DFT results

Compound, Space group, Theory, Remark, Mixing energy relative to Sr₂TiSnO₆ and Ca₂TiSnO₆ in the P4/mmm structure [meV/atom]
SrCaTiSnO6, Pmmm, DFT (PBEsol), doubtful: it includes the strain energy of another functional's geometry, 0.865